Simulation summary

When RbCd3HgAs3 (Pmm2) is calculated with MACE-MPA-0 (machine-learned potential) (remark: doubtful: the cell and its end members may not have kept one structure), the energy of mixing from RbHg4As3 and RbCd4As3 in the P4/mmm structure is 4.645 meV/atom.